Calculated properties

With HSE06, we obtain for rhombohedral TiGeO3 (R-3, rhombohedral) a calculated VBM–CBM gap of 2.09 eV. Calculations on TeI2 (C2/m) with HSE06 yield a calculated VBM–CBM gap of 0.75 eV. Calculations on monoclinic PdAgRb3O4 (C2/m, monoclinic) with HSE06 yield a calculated VBM–CBM gap of 1.49 eV. With HSE06, we obtain for tetragonal YLiRb2Br6 (I4/m, tetragonal) a calculated VBM–CBM gap of 5.49 eV.